{"compound": "neutral complex [Ag(C3H4N2)(OH)] in water", "system": "linear, singlet, ligand bound by 1 ring N, protonated at ring N; ligand, in any protonation state: pyrazole", "method": "ωB97M-V/SMD//B3LYP-D4 with 12 explicit outer waters", "total intrinsic atomic orbital charge on the outer waters [e]": -0.14}
{"compound": "aqueous [Zr(H3SiO4)(OH)(H2O)6]²⁺", "system": "dodecahedral, singlet, ligand bound by 1 O, protonated at O ×3; ligand, in any protonation state: silicate", "method": "ωB97M-V/SMD//B3LYP-D4 with 12 explicit outer waters", "total intrinsic atomic orbital charge on the outer waters [e]": 0.75}
{"compound": "[Ce(C2H4NO2)2(H2O)5]⁺ in aqueous solution", "system": "tricapped trigonal prismatic, doublet, ligand bound by 2 amine N and 2 carboxyl O; ligand, in any protonation state: glycinate", "method": "ωB97M-V/SMD//B3LYP-D4 with 12 explicit outer waters", "total intrinsic atomic orbital charge on the outer waters [e]": 0.16}
{"compound": "aqueous [Zr(H3SiO4)(OH)4(H2O)]⁻", "system": "octahedral, singlet, ligand bound by 1 O, protonated at O ×3; ligand, in any protonation state: silicate", "method": "ωB97M-V/SMD//B3LYP-D4 with 12 explicit outer waters", "total intrinsic atomic orbital charge on the outer waters [e]": -0.12}
{"compound": "[Zn(C2H3O2)(H2O)5]⁺ in aqueous solution", "system": "octahedral, singlet, ligand bound by 1 carboxyl O; ligand, in any protonation state: acetate", "method": "ωB97M-V/SMD//B3LYP-D4 with 12 explicit outer waters", "total intrinsic atomic orbital charge on the outer waters [e]": 0.23}
{"compound": "[Al(C6H5O2)(H2O)4]²⁺(aq)", "system": "octahedral, singlet, ligand bound by 1 phenolic O and 1 phenolic OH, protonated at coordinated phenolic O; ligand, in any protonation state: catecholate", "method": "ωB97M-V/SMD//B3LYP-D4 with 12 explicit outer waters", "total intrinsic atomic orbital charge on the outer waters [e]": 0.73}
{"compound": "[Co(N2H4)(H2O)5]²⁺(aq)", "system": "octahedral, quartet, ligand bound by 1 amine N; ligand, in any protonation state: hydrazine", "method": "ωB97M-V/SMD//B3LYP-D4 with 12 explicit outer waters", "total intrinsic atomic orbital charge on the outer waters [e]": 0.37}
{"compound": "neutral complex [RuO(HO2)(O2)(OH)(H2O)2] in water", "system": "octahedral, triplet, ligand bound by 2 O, protonated at O; ligand, in any protonation state: peroxide", "method": "ωB97M-V/SMD//B3LYP-D4 with 12 explicit outer waters", "remark": "a ligand is largely a radical, so the oxidation state is only formal", "total intrinsic atomic orbital charge on the outer waters [e]": 0.16}
{"compound": "aqueous [Ga(HS)(H2O)5]²⁺", "system": "octahedral, singlet; ligand, in any protonation state: sulfide", "method": "ωB97M-V/SMD//B3LYP-D4 with 12 explicit outer waters", "total intrinsic atomic orbital charge on the outer waters [e]": 0.74}
{"compound": "aqueous [Al(SO3)(H2O)5]⁺", "system": "octahedral, singlet, ligand bound by 1 O; ligand, in any protonation state: sulfite", "method": "ωB97M-V/SMD//B3LYP-D4 with 12 explicit outer waters", "total intrinsic atomic orbital charge on the outer waters [e]": 0.50}
{"compound": "aqueous [Fe(C3H3O4)(H2O)5]²⁺", "system": "octahedral, sextet, ligand bound by 1 carboxyl O, protonated at carboxyl O; ligand, in any protonation state: malonate", "method": "ωB97M-V/SMD//B3LYP-D4 with 12 explicit outer waters", "total intrinsic atomic orbital charge on the outer waters [e]": 0.78}
{"compound": "aqueous [MoO2(C2H2O3)(OH)(H2O)]⁻", "system": "octahedral, singlet, ligand bound by 1 alcohol O and 1 carboxyl O; ligand, in any protonation state: glycolate", "method": "ωB97M-V/SMD//B3LYP-D4 with 12 explicit outer waters", "total intrinsic atomic orbital charge on the outer waters [e]": -0.15}